First-principles data

Formula  System  Method  Remark  log10 of the ratio of the uptake rate on Cu(111) to that on HfO₂ at 150 °C
bare Cu(111) surface relative to amorphous HfO₂ with 6.7 OH nm⁻²  initial uptake of dicarbonyl(cyclopentadienyl)cobalt with no inhibitor, precursor at 10 Pa  transition-state theory on r2SCAN+rVV10 (no better than guessing on published processes)  this method missed its lab check on sticking probabilities; first steps on ideal surfaces, not a film's selectivity; one patch of a glass that a learned potential made; this approach missed its lab check on selectivity; uptake on Cu(111) may be too high; uptake on HfO2 is rough  12.3